DFT results

With r2SCAN on HSE06 geometries, we obtain for a gold-on-gallium substitution (AuGa) in wurtzite gallium nitride (space group P63mc) (charge 0, spin 1, about Cs symmetry, nucleus: Ga with 4 N at 1.94 to 1.95 Å, 3.24 Å from the atom with the most spin, mean of 2 alike) (remark: the ground state is unsure) a ⁶⁹Ga quadrupole coupling constant of 6.80 MHz and a net unpaired spin inside the atomic Voronoi polyhedron of -0.001 electrons.
Calculations on the vacancy–tin complex (VGa–SnGa) in β-gallium oxide (space group C2/m) (charge -1, spin 1/2, on the Ga site with 4 O at a mean 1.84 Å and the Ga site with 4 O at a mean 1.84 Å, about Cs symmetry, nucleus: Ga with 4 O at 1.83 to 1.86 Å, 4.28 Å from the atom with the most spin) with DFT-HSE06 (remark: this charge is never the stable one) yield a ⁶⁹Ga quadrupole coupling constant of 15.5 MHz, an EFG asymmetry (V_xx − V_yy)/V_zz of 0.84 and a net unpaired spin inside the atomic Voronoi polyhedron of 0.000 electrons.